Calculated properties

According to LAK + Boltzmann transport with a constant mean free path, padmaite (BiPdSe) (DFT-r2SCAN optimised crystal structure) (remark: the same calculation in r2SCAN missed its lab check; the mean Hall coefficient's sign depends on the scattering that is assumed) has an ordinary RH (295 K, B → 0) of 8.93 ×10⁻¹⁰ m³/C. According to r²SCAN + spin-orbit coupling + Boltzmann transport with a constant relaxation time, Ru2NbAl (Fm-3m) (r2SCAN structure) (remark: the same calculation in r2SCAN missed its lab check on Hall coefficients for a constant mean free path; its Fermi surface is small, so slight doping could change this greatly; it has a gap, or nearly one, in some functional, so may be no metal) has an ordinary RH (295 K, B → 0) of -48.6 ×10⁻¹⁰ m³/C. According to LAK + Boltzmann transport with a constant relaxation time, Hf5NiSn3 (P63/mcm) (DFT-r2SCAN optimised crystal structure) (remark: the same calculation in r2SCAN missed its lab check on Hall coefficients for a constant mean free path; a component's sign depends on the scattering that is assumed; so anisotropic that a polycrystal's value can lie far from the mean) has a weak-field ordinary Hall coefficient at 295 K with the magnetic field along the a axis of -1.90 ×10⁻¹⁰ m³/C, a normal Hall coefficient at 295 K in a weak magnetic field parallel to c (negative for n-type conduction) of -4.67 ×10⁻¹⁰ m³/C and a direction-averaged initial slope dρ_H/dB of the ordinary Hall resistivity at 295 K (negative if electron-like) of -2.83 ×10⁻¹⁰ m³/C. According to LAK + Boltzmann transport with a constant mean free path, MoAl4 (Cm) (structure optimized with r2SCAN, axes chosen so that b > a > c) (remark: the same calculation in r2SCAN missed its lab check; the mean Hall coefficient's sign depends on the scattering that is assumed; so anisotropic that a polycrystal's value can lie far from the mean) has a direction-averaged initial slope dρ_H/dB of the ordinary Hall resistivity at 295 K (negative if electron-like) of 5.48 ×10⁻¹⁰ m³/C.